Computed values

otherwise clean silicon (001) surface with (2×1) terraces separated by rebonded SB steps, reaction GeH3* → GeH2* + H* (decomposition of an adsorbed fragment; the group's H moves to a surface Si atom that is two bonds from its site, and its Ge atom bonds to a surface Si atom that is bonded to its site) at two neighbouring rebonded atoms at a step's foot (Si-GeH3 and Si-H), lateral cell area of 4.73 nm² by r2SCAN+rVV10 (remark: a bare dimer is flat rather than buckled in some state; its electronic state is in doubt; the steps were kept buckled, though a level form with spins is lower in some methods) -> length of the new H-Si bond in the product 1.49 Å, length of the new Ge-Si bond in the product 2.39 Å